First-principles data

compound; case; functional; Si-O distance at the transition state (a bond that the reaction forms) [Å]; C-H distance at the transition state (a bond that the reaction forms) [Å]; oxygen–hydrogen separation in the transition state for the bond that breaks [Å]; silicon–carbon separation in the transition state for the bond that breaks [Å]; lower limit of the transition-state imaginary vibrational frequency [cm^-1]
α-cristobalite SiO2(101) with 4.9 single silanols per nm²; etch step (*CH2)SiF(CH3)2 + H2O(g) → *CH3 + SiF(CH3)2(OH)(g) (H2O breaking the last Si-C back bond), 1.63 nm² cell; r2SCAN+rVV10; 1.85; 1.31; 1.31; 2.22; 1028